1. Pb3SnTe2S2 [P4/mmm]: DFT-PBE (remark: doubtful: the cell and its end members may not have kept one structure) energy of mixing ΔE_mix (reference states: Pb₃SnS₄ and Pb₃SnTe₄, both in space group P4/mmm) 78.31 meV atom⁻¹